Simulation summary

Compound; Symmetry; System; Theory; Remark; Softest optical mode frequency at q = 0 (negative if unstable) [cm^-1]
Sc4SnBiTe2; P2/m; -; MACE-MPA-0 (machine-learned potential); -; 54.78
triclinic C₃₄H₄₂N₆NiS₄; P-1; at 0.5 GPa; r2SCAN+D3(BJ); -; 33.26
cubic Nb₆GaBi; Pm-3; -; DFT-PBEsol; -; 30.66
monoclinic C₂H₅Cl; P2₁/c; at 1 GPa; HSE06+D3(BJ); -; 29.05
tetragonal V₂N; P4₂/mnm; -; DFT-HSE06; -; -134.6
tetragonal Ba₂Zn₂AsSbF₂; P4mm; -; PET-MAD-S 1.6 (machine-learned potential); -; 63.84
tetragonal CuAl₂NSe₂; I-4m2; -; PET-MAD-S 1.6 (machine-learned potential); -; 70.49
C28H26N4S4; P-1; at 4.5 GPa; r2SCAN+D3(BJ); -; 51.80
cubic LiNbOsSn; F-43m; -; DFT-r2SCAN; -; 172.0
tetragonal FeMoSe₄Cl; P4/nmm; -; r2SCAN+rVV10; doubtful; -51.94
monoclinic Pt₂NiAgAl₈; P2/m; -; EAM (force field); -; 66.50
orthorhombic Fe₅Ru₄Si₃; Imm2; -; SevenNet-0 (machine-learned potential); -; 44.91